Ta2VSi2 (space group P4/mbm), (100) surface, 9.7 Å film
functional: r2SCAN
electronic DOS in a window of about ±0.2 eV centered on the Fermi energy: 0.678 states/eV per atom

Ti4O5 (space group I4/m)
functional: MS0
electronic DOS in a window of about ±0.2 eV centered on the Fermi energy: 0.414 states/eV per atom

NiCu3 (space group Pmmn)
functional: LDA
electronic DOS in a window of about ±0.2 eV centered on the Fermi energy: 0.443 states/eV per atom

Sn4AuIr, (101)-oriented slab, ~11 Å slab cut parallel to the {111} planes of the cubic parent structure
functional: PBEsol
electronic DOS in a window of about ±0.2 eV centered on the Fermi energy: 0.417 states/eV per atom

Nb2Hf2CN2(010) surface (space group Imm2), film 11.2 angstroms in thickness
functional: PBEsol
electronic DOS in a window of about ±0.2 eV centered on the Fermi energy: 0.458 states/eV per atom

YB2C(100) surface (space group Pbam), film 13.4 angstroms in thickness
functional: LDA
electronic DOS in a window of about ±0.2 eV centered on the Fermi energy: 0.198 states/eV per atom

Sc2MgGe2 (space group P4/mbm)
functional: r²SCAN+D3(BJ)-ATM
electronic DOS in a window of about ±0.2 eV centered on the Fermi energy: 0.277 states/eV per atom

Cu2Mg2Ca, (010)-oriented slab, ~9 Å thick, indexed on the ordered crystal's axes, outermost Mg replaced by Hg
functional: r2SCAN
electronic DOS in a window of about ±0.2 eV centered on the Fermi energy: 0.531 states/eV per atom

GaIn3Mg4(110) surface (space group P4/mmm), film 4.5 angstroms in thickness
functional: PBEsol
remark: doubtful
electronic DOS in a window of about ±0.2 eV centered on the Fermi energy: 0.371 states/eV per atom

Heusler ScPd2Sn (space group Fm-3m), (110) surface, 4.6 Å film
functional: r2SCAN
electronic DOS in a window of about ±0.2 eV centered on the Fermi energy: 0.570 states/eV per atom

CuAuNi2(110) surface (space group P4mm), film 3.8 angstroms in thickness
functional: HSEsol
electronic DOS in a window of about ±0.2 eV centered on the Fermi energy: 0.158 states/eV per atom
spin polarization near the Fermi level: 32.81 %
max. atomic spin moment m_s: 0.976 μ_B

Sr3In4Ge2 (space group C2/m)
functional: r²SCAN+SOC
electronic DOS in a window of about ±0.2 eV centered on the Fermi energy: 0.203 states/eV per atom

1T-tantalum disulfide (space group P-3m1), 2D sheet, 1L
functional: vdW-DF-cx
electronic DOS in a window of about ±0.2 eV centered on the Fermi energy: 0.554 states/eV per atom

MgSc2Hf (space group R-3m)
functional: r2SCAN
electronic DOS in a window of about ±0.2 eV centered on the Fermi energy: 1.229 states/eV per atom
Fermi-surface average of v_F: 1.824 10⁵ m/s

SnPdMgLi(110) surface (space group F-43m), film 9.1 angstroms in thickness
functional: LDA
electronic DOS in a window of about ±0.2 eV centered on the Fermi energy: 0.335 states/eV per atom

ScPtSn (space group F-43m)
functional: HSE06
electronic DOS in a window of about ±0.2 eV centered on the Fermi energy: 0.666 states/eV per atom
Fermi-surface average of v_F: 4.929 10⁵ m/s

VHf2S3Se3 (space group Cm), 2D sheet, 1L
functional: rVV10
electronic DOS in a window of about ±0.2 eV centered on the Fermi energy: 0.516 states/eV per atom
spin polarization near the Fermi level: 88.58 %
max. atomic spin moment m_s: 1.129 μ_B

AgAuSr(11-20) surface (space group P-6m2), film 4.7 angstroms in thickness
functional: LDA
electronic DOS in a window of about ±0.2 eV centered on the Fermi energy: 0.447 states/eV per atom

V2MnS6 (space group C2/m)
functional: r²SCAN+D3(BJ)
electronic DOS in a window of about ±0.2 eV centered on the Fermi energy: 0.535 states/eV per atom
spin polarization near the Fermi level: 34.96 %
max. atomic spin moment m_s: 3.019 μ_B

IrHfGe (space group P63mc)
functional: r2SCAN
electronic DOS in a window of about ±0.2 eV centered on the Fermi energy: 0.565 states/eV per atom

WVGeSi3(110) surface (space group P4mm), film 11.3 angstroms in thickness
functional: HSE06
electronic DOS in a window of about ±0.2 eV centered on the Fermi energy: 0.416 states/eV per atom

AgAuYMg(110) surface (space group F-43m), film 9.7 angstroms in thickness
functional: MS1
remark: doubtful
electronic DOS in a window of about ±0.2 eV centered on the Fermi energy: 0.682 states/eV per atom

NbO-type tungsten mononitride(110) surface, film 9.6 angstroms in thickness
functional: PBEsol
electronic DOS in a window of about ±0.2 eV centered on the Fermi energy: 0.430 states/eV per atom

SnInY4C2(11-20) surface (space group P-6m2), film 8.9 angstroms in thickness
functional: PBEsol
remark: doubtful
electronic DOS in a window of about ±0.2 eV centered on the Fermi energy: 0.580 states/eV per atom

TiPd, (010) film, about 11 Å thick (on the ordered crystal's own axes), with Pt for the outermost Pd
functional: r2SCAN
electronic DOS in a window of about ±0.2 eV centered on the Fermi energy: 1.013 states/eV per atom

MnTi2Te6 (space group C2/m)
functional: rVV10
electronic DOS in a window of about ±0.2 eV centered on the Fermi energy: 0.553 states/eV per atom
spin polarization near the Fermi level: 20.47 %
Voigt–Reuss–Hill shear modulus: 15.73 GPa
modulus of elasticity (Hill average): 40.55 GPa
max. atomic spin moment m_s: 3.124 μ_B
isotropic Poisson ratio (VRH): 0.289

PdIn2 (space group Fddd), (010) surface, 9.8 Å film
functional: PBEsol
electronic DOS in a window of about ±0.2 eV centered on the Fermi energy: 0.383 states/eV per atom

Al3CuZr3Si2(10-10) surface (space group P-62m), film 17.4 angstroms in thickness
functional: PBEsol
electronic DOS in a window of about ±0.2 eV centered on the Fermi energy: 0.514 states/eV per atom

Y2Ga2Se (space group R-3m), (11-20) surface, 8.2 Å film
functional: r²SCAN-L
electronic DOS in a window of about ±0.2 eV centered on the Fermi energy: 0.493 states/eV per atom

Pd2Pt3Ba8(110) surface (space group C2/m), film 22.9 angstroms in thickness
functional: HISS
electronic DOS in a window of about ±0.2 eV centered on the Fermi energy: 0.423 states/eV per atom

CuAuRh2Sc4(10-10) surface (space group R-3m), film 6.6 angstroms in thickness
functional: HSE06
electronic DOS in a window of about ±0.2 eV centered on the Fermi energy: 0.532 states/eV per atom

YPt2Cu (space group I4/mmm), (100) surface, 10.2 Å film
functional: LDA
remark: doubtful
electronic DOS in a window of about ±0.2 eV centered on the Fermi energy: 0.480 states/eV per atom